PBEsol gives AuTe2I [Pmma] an electronic DOS in a window of about ±0.4 eV centered on the Fermi energy of 0.202 states/eV per atom.

HSEsol predicts that AlY2ScO6 [P-6m2] has a calculated minimum direct energy gap of 4.806 eV.

HSEsol predicts that a sheet of Sb2S3 [R-3m] (2 layers) has an electron affinity χ of 5.11 eV.

PBE predicts that the tantalum diphosphide(100) surface [C2/m] (7.7 Å film) has an E_vac − E_F of 3.83 eV.

SevenNet-l3i5 (machine-learned potential) gives a Cd(Te)^{×} center (next to 3 Cd and 3 Sn) in SnCdTe3 [R3m] (35-atom cell, from the pure elements) an E_form of -0.29 eV.

r2SCAN+D3(BJ) predicts that a Se(Sn)^{×} center in SnHfSSe3 [P3m1] (24-atom cell, from the pure elements) has an E_form of 2.23 eV.

PBEsol predicts that W2TaHfO8 [P-1] has a V/N of 11.6 Å^3/atom.

PBEsol gives Pb2SSe [P4/nmm] a V/N of 27.1 Å^3/atom.

PBE gives the (11-20) surface of w-BN [P63mc] (6.4 Å film) a surface energy σ of 2.22 J/m².

PBEsol gives the delta-Ni3Sb(100) surface (8.4 Å film) an E_vac − E_F of 4.78 eV.

r2SCAN predicts that a sheet of W2SSe3 [Pmc21] (2 layers) (remark: doubtful) has an ionization energy of 5.50 eV.

PBEsol gives a W(Nb) center (site 2 of 2) in VNbTa2N4 [P3m1] (25% W) a unit-cell parameter a of 2.907 Å, a cell length c of 21.72 Å, an average of the 6 shortest interatomic distances from the doping site of 2.150 Å and a change in average atomic volume of -0.277 %.

PBE gives WHfLiNaO6 [R3] a V/N of 11.8 Å^3/atom.

PET-OMat-S (machine-learned potential) predicts that the Al4CuAu(100) surface [I422] (12.3 Å film) has a surface energy σ of 1.00 J/m².

PET-OMat-S (machine-learned potential) predicts that a Ni(S)^{×} center (site 2 of 2) in nickel hexathiohypodiphosphate [C2/m] (30-atom cell, from the pure elements) (remark: doubtful: it includes the strain energy of another functional's geometry) has an E_form of 1.19 eV.

PBE predicts that the Zn2NbZr(010) surface [Amm2] (4.7 Å film) has an electronic DOS in a window of about ±0.2 eV centered on the Fermi energy of 0.809 states/eV per atom.

PBEsol gives a Te(i)^{×} center in NaSbTe2 [R-3m] (28-atom cell) a greatest distance moved by any host atom of 1.135 Å.

PBEsol gives a V(Ir)^{×} center in Ir3CaSrO8 [R3m] (26-atom cell) an electronic DOS in a window of about ±0.4 eV centered on the Fermi energy of 0.613 states/eV per atom.

revTPSS predicts that a Sb(Ca) center in orthorhombic calcium dihydride (1 in 8) has a calculated widest gap in the density of states around E_F of 1.385 eV and a calculated highest occupied to lowest unoccupied eigenvalue gap of 0.000 eV.

PBEsol gives a (110) slab of MgHgS2 (about 11 Å thick ({100} on the underlying cubic axes)) (remark: doubtful) an electronic DOS in a window of about ±0.2 eV centered on the Fermi energy of 0.151 states/eV per atom.

PBEsol gives a neutral Ge-on-Si antisite in GeSiO4 [Cmmm] (under -1.5% of biaxial strain in the (001) plane ({001} on the underlying tetragonal axes), 24-atom cell, from the pure elements) an E_form of 3.12 eV.

HSEsol gives an O(i)^{×} center in Na3OCl [Pm-3m] (40-atom cell) a calculated widest gap in the density of states around E_F of 2.037 eV, a calculated highest occupied to lowest unoccupied eigenvalue gap of 0.598 eV, a M_tot per cell of 2 μ_B and a largest on-site spin moment of 0.944 μ_B.

LDA predicts that Cl substituting for S (site 1 of 6) in CdHgS2 [Cm] (16.7% Cl) has a unit-cell parameter a of 21.36 Å, a b of 4.213 Å, a cell length c of 6.824 Å, an average of the 4 shortest interatomic distances from the doping site of 2.769 Å and a change in average atomic volume of 4.665 %.

PBE0@PBE gives Si2GeN4 [P2_1/m] a calculated widest gap in the density of states around E_F of 5.946 eV and a calculated highest occupied to lowest unoccupied eigenvalue gap of 5.946 eV.